Computed values

r2SCAN meta-GGA run on Be8Sn8SbAs12P3 (11-1) surface (space group C2) (remark: may be polar) finished: surface energy σ = 0.9 J/m²
r2SCAN meta-GGA run on ordered Mg0.5Cd0.5Po (11-20) surface (space group R3m) finished: surface energy σ = 0.2 J/m²